Simulation summary

## monoclinic HfO2 (P21/c), N on O's site next to interstitial Cu, charge +1, spin 1/2, on the O site with 3 Hf at a mean 2.08 Å, about C1 symmetry, nucleus: O with 1 Cu at 1.95 Å and 3 Hf at 2.15 to 2.19 Å, 1.95 Å from the atom with the most spin, mean of 2 alike
HSE06 hybrid DFT results
Fermi contact hyperfine coupling a_iso of ¹⁷O: -48.7 MHz
anisotropic part b of the ¹⁷O hyperfine interaction (A∥ = a_iso + 2b): -17.6 MHz
¹⁷O NQCC: -3.02 MHz
asymmetry parameter η: 0.86
∫(ρ↑ − ρ↓) dV over the atom's Voronoi cell: 0.098 electrons
Ns↑ − Ns↓ in the atom's PAW sphere: 0.006 electrons

## monoclinic zirconium dioxide (P21/c), C–Y complex (CO–YZr), charge 0, spin 1/2, on the O site with 3 Zr at a mean 2.09 Å, about C1 symmetry, nucleus: O with 3 Zr at 2.07 to 2.10 Å, 2.77 Å from the atom with the most spin
HSE06 hybrid DFT results
Fermi contact hyperfine coupling a_iso of ¹⁷O: -12.8 MHz
anisotropic part b of the ¹⁷O hyperfine interaction (A∥ = a_iso + 2b): -4.27 MHz
¹⁷O NQCC: -0.88 MHz
asymmetry parameter η: 0.50
∫(ρ↑ − ρ↓) dV over the atom's Voronoi cell: 0.028 electrons
Ns↑ − Ns↓ in the atom's PAW sphere: 0.002 electrons

## HfZrO4 (Pc), Cr on Hf's site, polar orthorhombic phase, Hf and Zr in alternate (001) planes, charge -2, spin 2, about C1 symmetry, nucleus: O with 1 Hf at 2.01 Å, 1 Cr at 2.09 Å and 1 Zr at 2.11 Å, 2.09 Å from the atom with the most spin
r2SCAN on HSE06 geometries results
remark: in a test radical the isotropic part was over 25% off the all-electron value
Fermi contact hyperfine coupling a_iso of ¹⁷O: 0.68 MHz
anisotropic part b of the ¹⁷O hyperfine interaction (A∥ = a_iso + 2b): 0.52 MHz

## α-aluminum oxide, Al-site Hg (HgAl), charge +1, spin 1, about C3 symmetry, nucleus: O with 3 Al at 1.87 to 2.03 Å and 1 Hg at 2.17 Å, 2.17 Å from the atom with the most spin, mean of 3 alike
DD-PBE0 on HSE06 geometries results
Fermi contact hyperfine coupling a_iso of ¹⁷O: -24.6 MHz
anisotropic part b of the ¹⁷O hyperfine interaction (A∥ = a_iso + 2b): -23.6 MHz
¹⁷O NQCC: -5.06 MHz
∫(ρ↑ − ρ↓) dV over the atom's Voronoi cell: 0.264 electrons

## β-gallium(III) oxide (C2/m), Ca–F complex (CaGa–FO), charge +1, spin 1/2, on the O site with 3 Ga at a mean 1.91 Å and the Ga site with 6 O at a mean 2.00 Å, about C1 symmetry, nucleus: O with 3 Ga at 1.86 to 1.95 Å, 2.78 Å from the atom with the most spin
HSE06 hybrid DFT results
Fermi contact hyperfine coupling a_iso of ¹⁷O: -6.95 MHz
anisotropic part b of the ¹⁷O hyperfine interaction (A∥ = a_iso + 2b): -6.96 MHz
¹⁷O NQCC: 6.71 MHz
asymmetry parameter η: 0.16
∫(ρ↑ − ρ↓) dV over the atom's Voronoi cell: 0.037 electrons
Ns↑ − Ns↓ in the atom's PAW sphere: 0.001 electrons

## quartz (silicon dioxide) (P3221), Hf–Zr complex (HfSi–ZrSi), charge -1, spin 1/2, about C1 symmetry, nucleus: O with 1 Hf at 1.92 Å and 1 Zr at 1.98 Å, 1.98 Å from the atom with the most spin
HSE06 hybrid DFT results
remark: a lower, rearranged state exists
Fermi contact hyperfine coupling a_iso of ¹⁷O: -3.40 MHz
anisotropic part b of the ¹⁷O hyperfine interaction (A∥ = a_iso + 2b): -10.1 MHz
∫(ρ↑ − ρ↓) dV over the atom's Voronoi cell: 0.081 electrons
Ns↑ − Ns↓ in the atom's PAW sphere: 0.001 electrons
p-projected spin magnetization within the atom's PAW sphere: 0.029 electrons